DFT results

At the r2SCAN on HSE06 geometries level, the complex formed by Sc substituting for Hf and Li at an interstitial site in monoclinic HfO2 (space group P2_1/c) (charge +1, spin 1/2, about C1 symmetry, nucleus: Hf with 7 O at 2.03 to 2.27 Å, 2.27 Å from the atom with the most spin) shows an atomic spin population (Voronoi partitioning) of -0.010 electrons.